First-principles data

ωB97M-V//ωB97X-D3(BJ) predicts that gaseous Se(NMe2)(OH) (name: (dimethylamido)(hydroxo)selenium) has a cation energy change on optimisation from the neutral molecule's geometry of -0.89 eV.
r²SCAN+rVV10//rev-vdW-DF2 predicts that the elementary step W(CH3)4* + * → W(CH3)3* + CH3* on W(110) (remark: the same calculation in rev-vdW-DF2 missed its lab check) has an energy barrier for the surface reaction from the adsorbed initial state of 0.03 eV.